| Crystal | Space group | System | Theory | Result |
|---|---|---|---|---|
| Mo-Rh-Zn compound MoRh₃Zn₂ | P4/mmm | - | PET-OMAD-S (machine-learned potential) | lowest optical phonon at the zone centre (negative if imaginary) 99.07 cm⁻¹ |
| Ag₂SeO₃ (silver selenite) | P2₁/c | substitutional antimony impurity at the selenium site (Sb_Se), substitution level 1/8 | mBEEF | net spin moment of the cell 1 μB; largest spin moment on one atom 0.386 μB |